Calculated properties

The point defect Cuᵢ in monoclinic hafnium oxide [P2₁/c] (spin state with total moment 0 μB for defect charge +3 and 1 μB for defect charge +2) was studied in DD-r²SCAN, where its mass-weighted lattice relaxation ΔQ between the +3 and +2 charge states equals 1.95 amu^½ Å and its largest shift in atomic position between the relaxed +3 and +2 charge states equals 0.10 angstrom.